First-principles data

r²SCAN predicts that GB diffusion of C in bcc Mo (along the Σ5(210)[001] STGB) (remark: this method missed its lab check) has an activation energy including any defect formation (along [001]) of 1.48 eV, an activation energy including any defect formation (along [1-20]) of 1.92 eV, an activation energy in the easiest direction minus the bulk's of 0.16 eV and an activation energy in the easiest direction minus the bulk's, plus the segregation energy of -2.15 eV.
PBEsol ΔSCF on HSE06 geometries gives a Ga atom (bonded to 5 O at 1.88 to 2.05 Å; 3.1 Å from the defect's centre; 3.5 Å into the amorphous In3GaZn2O8 from the interface) at an O vacancy with added 2 H (charge +4; 2.1 Å into the amorphous In3GaZn2O8 from the interface) in a stack of amorphous HfO2 on amorphous In3GaZn2O8 (remark: atoms' shifts narrowly missed their lab check; one small model of the interface; includes a wider rearrangement of the stack; the passivant doesn't stay bonded at the defect) a core-level Ga 2p binding-energy shift (relative to the same atom without the defect) of 0.62 eV, an initial-state part of the Ga 2p shift (relative to the same atom without the defect) of 0.64 eV and a final-state (screening) part of the Ga 2p shift (relative to the same atom without the defect) of -0.02 eV.
r²SCAN gives an O atom (bonded to 4 Zn; 3.04 Å from the defect) at an O vacancy holding one H (charge -1; as H on metal; the missing O was bonded to 4 Zn; nearest metals Zn at 1.6 Å, Zn at 1.7 Å, Zn at 1.7 Å, Zn at 2.2 Å and Zn at 3.5 Å) in gallium zinc oxide (amorphous, 1 Ga per 5 Zn) (remark: not checked against measurements; a learned potential made the glass; metals trap two of the electrons, and in HSE06 such forms are almost never as stable as charge +1; without the cell's charged background, about 0.2 eV higher per unit of positive charge; with the core hole its sign may differ) an initial-state O 1s binding-energy shift (relative to its element's mean in the defect-free film) of -0.15 eV and an initial-state O 1s binding-energy shift (relative to the same atom without the defect) of 0.03 eV.
HSE06 predicts that Ti on the Si site adjacent to a C self-interstitial in 4H-silicon carbide (No. 186) (in its lowest form at each charge) (remark: not checked against measurements) has a transition level above valence band (+2/0) of 1.03 eV, a pressure coefficient of the transition level's height above the valence band (+2/0) of 2 meV/GPa and a pressure coefficient of the transition level's depth below the conduction band (+2/0) of 0 meV/GPa.
DD-PBE0 on HSE06 geometries gives S on the O site in rutile tin dioxide (No. 136) (charge +1, spin 1/2, about C2v symmetry, nucleus: Sn with 5 O at 1.91 to 2.08 Å and 1 S at 2.36 Å, 2.36 Å from the atom with the most spin) (remark: this charge is never the stable one) a net spin on the atom (in its Voronoi cell) of -0.005 electrons.
r²SCAN gives NbN (Fm-3m) (under a constant hydrostatic pressure of 8 GPa, in shear on (110) along [1-10], other stresses relaxed, stress and strain counted from the hydrostatic state) (remark: in r2SCAN the structure is unstable, or nearly so, even before it's strained) a strain normal to the plane (at 19.2% shear strain) of 9.8 % and a strain normal to the plane (at 21% shear strain) of 15.2 %.
rev-vdW-DF2 on r2SCAN+rVV10 geometries predicts that the reaction Si-O + H2S → Si-SH + H-O of one molecule with one Si-O bond in porous carbon-doped oxide (SiCOH) with a methyl-to-silicon ratio of 2:3 (Si27C18O45H54 supercell) (lowest found in a search over such bonds) (remark: barely checked against measurements; the glass is a bond-switching model; probably about 0.2 eV too low, to judge by coupled cluster on molecules) has a transition-state energy (relative to the free gas and the empty glass) of 1.34 eV.
HSE06 ΔSCF on r2SCAN+rVV10 geometries predicts that a C atom (in C8H20N2OTa; bonded to N and 3 C) of the adsorbed product of the step O-Ta(NtBu)(NEt2)2* + H2O → O-Ta(NtBu)(NEt2)(OH)* + HNEt2 (earlier: Ta(NtBu)(NEt2)3 binds at O-H and loses NEt2 as HNEt2) on a-InGaZnO4 functionalized with OH at 6.9 groups/nm² (coverage 0.86 per nm²) (remark: not checked against measurements; one small patch, and a learned potential made the glass; the surface is metastable, as it has a lower form; the product may have lower forms) has a core-level C 1s binding-energy shift (relative to C bonded to N and 3 C in gaseous Ta(NtBu)(NEt2)3) of -0.77 eV.